1. Ti<sub>3</sub>InB<sub>4</sub> (P-6m2): r²SCAN total magnetic moment per atom 0.00 μB/atom
2. tetragonal SnO<sub>2</sub>(100) deposited on orthorhombic CaSc<sub>2</sub>O<sub>4</sub>(001): r2SCAN+rVV10 with HSE06 band edges valence-band offset (SnO<sub>2</sub> minus CaSc<sub>2</sub>O<sub>4</sub>) -1.26 eV, conduction-band offset (SnO<sub>2</sub> minus CaSc<sub>2</sub>O<sub>4</sub>) -3.60 eV
3. MgCu2-type YPt<sub>2</sub>(110)/hexagonal K<sub>3</sub>Sb(0001), lattice match 2: r2SCAN+rVV10 shortest distance across the interface 2.62 angstrom, interfacial dipole energy 3.25 eV
4. tetragonal silicon disulfide (I-42d): r²SCAN shear modulus 22 GPa, Young modulus 53 GPa
5. YMgIr (P-62m): r²SCAN cell volume per atom 20.4 Å3/atom
6. tetragonal Mo<sub>2</sub>N(100)/tetragonal WSi<sub>2</sub>(101): r2SCAN+rVV10 work of separation (WoS) 3.14 J/m2, shortest distance across the interface 2.38 angstrom, work function of Mo<sub>2</sub>N minus that of WSi<sub>2</sub> -1.16 eV
7. orthorhombic LaYO<sub>3</sub>(100)/tetragonal CuInSe<sub>2</sub>(110): r2SCAN+rVV10 work of separation (WoS) 1.14 J/m2, shortest distance across the interface 1.96 angstrom, interfacial dipole energy -0.906 eV
8. 2D heterostructure WSSe/PtSTe: r2SCAN+rVV10 E<sub>b</sub> 16.0 meV Å⁻², interlayer spacing 3.74 angstrom, interface dipole potential step -0.00341 eV
9. D019 Ti<sub>3</sub>Al(0001)/cubic SiGe(110): r2SCAN+rVV10 (remark: this method failed a lab check: work of separation) work of separation (WoS) 3.23 J/m2
10. orthorhombic perovskite NaMgF<sub>3</sub>(001) deposited on orthorhombic GdScO<sub>3</sub>(100): r2SCAN+rVV10 with HSE06 band edges (remark: 4f levels left out) valence-band offset (NaMgF<sub>3</sub> minus GdScO<sub>3</sub>) -3.69 eV, conduction-band offset (NaMgF<sub>3</sub> minus GdScO<sub>3</sub>) -0.368 eV
11. tetragonal Ti<sub>5</sub>Si<sub>4</sub>(001)/tetragonal Sr<sub>3</sub>SiO<sub>5</sub>(101): r2SCAN+rVV10 (remark: this method failed a lab check: work of separation) work of separation (WoS) 1.92 J/m2
12. LaCuBeSi<sub>2</sub>S<sub>7</sub> (P3<sub>1</sub>): HSE calculated smallest direct gap 2.60 eV
13. hexagonal ZnO(11-20)/orthorhombic CdP<sub>2</sub>(110), lattice match 2: r2SCAN+rVV10 work of separation (WoS) 0.852 J/m2, shortest distance across the interface 2.21 angstrom, interfacial dipole energy 0.484 eV
14. ZrTa<sub>2</sub>C<sub>2</sub> (Immm), (010) slab: r²SCAN surface energy 2.29 J/m2
15. Y2InAs2 (P4/nmm): r²SCAN mass per unit volume 5.97 g/cm3, formation energy with respect to competing phases 122 meV atom⁻¹, E<sub>coh</sub> 4.61 eV/atom, density of states at the Fermi level 0.21 per eV per atom
16. tetragonal CrO<sub>2</sub>(100)/face-centered cubic Pd(111): r2SCAN+rVV10 shortest distance across the interface 2.03 angstrom, work function of CrO<sub>2</sub> minus that of Pd 1.19 eV
17. trigonal HfSe<sub>2</sub>(0001) deposited on palmierite-type Ba<sub>3</sub>V<sub>2</sub>O<sub>8</sub>(0001): r2SCAN+rVV10 with HSE06 band edges valence-band offset (HfSe<sub>2</sub> minus Ba<sub>3</sub>V<sub>2</sub>O<sub>8</sub>) 0.145 eV, conduction-band offset (HfSe<sub>2</sub> minus Ba<sub>3</sub>V<sub>2</sub>O<sub>8</sub>) -4.20 eV
18. cubic SrF<sub>2</sub>(110)/orthorhombic FeSe<sub>2</sub>(101): r2SCAN+rVV10 work of separation (WoS) 0.266 J/m2, shortest distance across the interface 3.25 angstrom, interfacial dipole energy -0.0802 eV
19. fcc Au(111)/cubic Tl2PtCl6(111): r2SCAN+rVV10 (remark: this method failed a lab check: work of separation) work of separation (WoS) 0.612 J/m2
20. Th<sub>2</sub>SnO<sub>2</sub> (I4/mmm): r²SCAN total magnetic moment per atom 0.00 μB/atom
21. Fm-3m SrF2(110) on Pnma Sr3SiO(100): r2SCAN+rVV10 work of separation (WoS) 0.693 J/m2, shortest distance across the interface 2.42 angstrom, interfacial dipole energy -1.16 eV
22. PbTiO3/KTa0.5Sb0.5O3 on SrTiO3(001): a dielectric-dependent hybrid+SOC (remark: this method failed a lab check: barrier for electrons) conduction-band offset (KTa<sub>0.5</sub>Sb<sub>0.5</sub>O<sub>3</sub> minus PbTiO<sub>3</sub>) 1.35 eV
23. Fm-3m LiF(100) on P-3m1 La2O2S(01-11): r2SCAN+rVV10 with HSE06 band edges valence-band offset (LiF minus La<sub>2</sub>O<sub>2</sub>S) -4.01 eV, conduction-band offset (LiF minus La<sub>2</sub>O<sub>2</sub>S) 3.75 eV
24. Rh(001) on a SrHfO<sub>3</sub>(001) (orthorhombic perovskite structure) substrate: r2SCAN+rVV10 interfacial separation 1.55 angstrom
25. face-centered cubic Au(100)/cubic SnF<sub>3</sub>(100): r2SCAN+rVV10 shortest distance across the interface 2.55 angstrom, interfacial dipole energy -0.278 eV
26. film of hexagonal Nb<sub>4</sub>AlC<sub>3</sub>(0001) on orthorhombic AlGaN<sub>2</sub>(100) [wurtzite (11-20)]: r2SCAN+rVV10 with HSE06 band edges (remark: this method failed a lab check: a barrier's change between two metals on one substrate) φ<sub>Bn</sub> 1.61 eV, φ<sub>Bp</sub> 2.78 eV
27. Sc<sub>2</sub>NbMoC<sub>3</sub>H (R3m): r²SCAN energy released on reaction with solid magnesium 0.00 eV per Mg atom, mass of Mg taken up in step 1 relative to initial sample mass 0.0 %
28. ErAs–CdSe(10-10) interface: r2SCAN with HSE06 band edges (remark: this method failed a lab check: a barrier's change between two contacts on one III–V crystal; this method failed a lab check: a barrier's change between two nitrides or other such compounds on Si or Ge; 4f levels left out) φ<sub>Bn</sub> -0.390 eV, φ<sub>Bp</sub> 1.80 eV
29. rhombohedral Al<sub>2</sub>O<sub>3</sub>(01-12) deposited on hexagonal AlN(10-10): r2SCAN+rVV10 with HSE06 band edges valence-band offset (Al<sub>2</sub>O<sub>3</sub> minus AlN) -1.45 eV, conduction-band offset (Al<sub>2</sub>O<sub>3</sub> minus AlN) 1.10 eV
30. Pm-3n Mo3Si(100) on P63mc AlN(10-10): r2SCAN+rVV10 with HSE06 band edges (remark: this method failed a lab check: a barrier's change between two metals on one substrate) φ<sub>Bn</sub> 2.56 eV, φ<sub>Bp</sub> 3.08 eV
31. Fm-3m CaO(100) on Fddd RuGa2(001): r2SCAN+rVV10 with HSE06 band edges valence-band offset (CaO minus RuGa<sub>2</sub>) -3.28 eV, conduction-band offset (CaO minus RuGa<sub>2</sub>) 1.44 eV
32. TiMoB4 (P6/mmm), partner: sapphire(0001), face: (0 0 1): r²SCAN interfacial work of adhesion to the α-alumina (0001) surface, computed with r2SCAN 1.09 J/m2, r2SCAN adhesion-to-cohesion ratio on (0001) sapphire 0.16